Q: What does rVV10 give for a S-for-Cl substitution in Li2IrCl6 (R-3, No. 148) (4.17% S-doped)?
A: The DOS within ~0.4 eV of E$_F$ is 0.514 states/eV per atom, the spin polarization P close to the Fermi level is -29.25 %, the net magnetic moment of the simulation cell (spin only) is 0.967 μB and the maximum local spin moment is 0.504 μB.

Task: estimate the HISS result for Hg substituting for Al in NiCu2Al (P4/mmm) (1 in 8).
Answer: DOS within ~0.4 eV of E$_F$ 0.294 states/eV per atom

Task: estimate the HSE12s result for Sb$_3$AsTe$_3$ (C2/m, No. 12).
Answer: DOS within ~0.4 eV of E$_F$ 0.115 states/eV per atom

Task: estimate the r2SCAN+D3(BJ)-ATM result for a neutral vacancy on the Nb sublattice (site 1 of 2) in Ti$_4$TaNb$_3$C$_8$ (C2/m, No. 12) (supercell of 48 atoms).
Answer: DOS within ~0.4 eV of E$_F$ 0.229 states/eV per atom